gallium nitride GaN, (Si_Ga–Li_Ga) defect complex, charge -1, atom: Li with 4 N at 2.01 to 2.13 Å, part of the defect by DFT (r2SCAN) => Bader charge of Li (ground state) 0.84 e
Ge (space group No. 194), Li_i at the I3 (T2) stacking fault on (0001), defect charge of +1 by r²SCAN (VASP) => Bader charge of Li (on the lowest site in or beside the fault) 0.9 e, shortest Li-Ge distance (on the lowest site in or beside the fault) 2.675 Å, Bader charge of Li (far from the fault) 0.9 e, shortest Li-Ge distance (far from the fault) 2.678 Å